Simulation summary

formula  symmetry  case  functional  calculated band gap [eV]  experiment
trigonal Mg$_{3}$As$_{2}$  -  -  DFT-HSE06  1.51  Mg3As2 (cubic, Ia-3): band gap = 2.6 eV
Bi2Te3-type In$_{2}$Te$_{3}$  R-3m  +1.2% strain applied along the [0001] axis  HSE06+D3(BJ)  0.00  unstrained In2Te3 (F-43m): band gap = 1.2 eV
Nb1 V2  Fd-3m  -  DFT-HSE06  0.00  -
Mo2 Nb1 Se2 Te4  P3m1  -3% biaxial strain parallel to (0001)  DFT (LDA)  0.00  -